Computed values

formula; case; functional; remark; adsorption energy relative to that on the clean surface (positive = destabilized) [eV]
CH3CH2OH* on Ru(0001) with C5H5 preadsorbed at 1.9 nm⁻²; 1.59 nm² surface supercell; rev-vdW-DF2; "this method missed its lab check on clean surfaces; the clean surface's cell may differ in width"; 0.16
MoOCl3 adsorbed on Cl-precovered Mo(110) with 5.3 Cl atoms per nm²; 1.12 nm² surface supercell; r²SCAN+rVV10//rev-vdW-DF2; "the same calculation in rev-vdW-DF2 missed its lab check on clean surfaces; the layer rearranges into a higher form than its reference, and a lower one may exist; it may split as it lands; an adsorbed state may be short-lived"; 1.70